First-principles data

crystal & symmetry & case & theory & remark & result \\
\hline
triclinic Pt-Pd-In compound Pt$_4$Pd$_5$In$_4$ & P$\bar{1}$ & neutral Pt vacancy (site 1 of 2), 26-site supercell & GGA-PBEsol & - & density of states within about 0.4 eV of the Fermi level 0.444 states/eV per atom \\
Ba2AuCu & Pmc21 & Pd substituting for Au, 1 in 8 & HSE03 & - & density of states within about 0.4 eV of the Fermi level 0.585 states/eV per atom \\
orthorhombic Ru-Co-Al compound Ru$_5$CoAl$_6$ & Cmmm & - & HSEsol & - & density of states within about 0.4 eV of the Fermi level 0.521 states/eV per atom \\
trigonal Ta$_9$MoNb$_2$C$_6$ (tantalum molybdenum niobium carbide) & P3m1 & middle impurity pair & HSE & - & density of states within about 0.4 eV of the Fermi level 0.244 states/eV per atom \\
tetragonal Hf-Zr-Cu compound HfZr$_2$Cu & P4/mmm & neutral Zr self-interstitial, 32-site supercell & HSE & - & density of states within about 0.4 eV of the Fermi level 0.755 states/eV per atom \\
tetragonal HfNi$_2$Si$_2$ (hafnium nickel silicide) & I4/mmm & - & r²SCAN & - & density of states within about 0.4 eV of the Fermi level 0.536 states/eV per atom \\
cubic W (tungsten) & Pm$\bar{3}$n & substitutional Sn dopant (14-fold site), 1 of 32 replaced & r²SCAN+SOC & - & density of states within about 0.4 eV of the Fermi level 0.402 states/eV per atom \\
tetragonal SnGe$_{15}$ (tin germanide) & P$\bar{4}$2m & In atom occupying a Ge lattice site (site 1 of 6), 3.33% In-doped & GGA-PBEsol & - & density of states within about 0.4 eV of the Fermi level 0.115 states/eV per atom \\
Nb5AsTe2 & Pm & far pair & r²SCAN & - & density of states within about 0.4 eV of the Fermi level 0.608 states/eV per atom; interaction energy of the pair (negative for attraction) -1.147 eV \\
rhombohedral Hf$_2$InC (hafnium indium carbide) & R3m & Zr atom occupying a Hf lattice site (site 1 of 2), 1 of 14 replaced & GGA-PBEsol & - & density of states within about 0.4 eV of the Fermi level 0.314 states/eV per atom \\
tetragonal stannous oxide & - & B atom occupying a Sn lattice site, 1 of 16 replaced & r²SCAN & - & density of states within about 0.4 eV of the Fermi level 0.100 states/eV per atom \\
Sc2Co3Cu4 & Fmmm & - & BEEF-vdW & - & density of states within about 0.4 eV of the Fermi level 0.682 states/eV per atom; spin polarisation near the Fermi level -26.66 %; largest spin moment on one atom 1.243 μB \\
hexagonal Mn-Al compound Mn$_3$Al$_{10}$ & P6$_3$/mmc & Ni atom occupying an Al lattice site (12-fold site), 1 of 20 replaced & vdW-DF2 & - & density of states within about 0.4 eV of the Fermi level 0.513 states/eV per atom; spin polarisation near the Fermi level 12.98 %; net spin moment of the cell 2.934 μB; largest spin moment on one atom 0.524 μB \\
tetragonal Ti$_8$CN$_4$ & P$\bar{4}$m2 & Mn atom occupying a Ti lattice site (site 1 of 4), 1 of 16 replaced & HSE & doubtful: the cell isn't fully relaxed & density of states within about 0.4 eV of the Fermi level 0.314 states/eV per atom; spin polarisation near the Fermi level -1.93 %; net spin moment of the cell 3.07 μB; largest spin moment on one atom 3.854 μB \\
hexagonal Mg-Cu-Zn compound Mg$_2$Cu$_3$Zn & P6$_3$/mmc & - & GGA-PBEsol & - & density of states within about 0.4 eV of the Fermi level 0.344 states/eV per atom \\
tetragonal Hf-Zn-Ga compound Hf$_4$ZnGa & P4/mcc & Tl atom occupying a Ga lattice site, 1 of 4 replaced & vdW-DF3-opt1 & - & density of states within about 0.4 eV of the Fermi level 1.174 states/eV per atom \\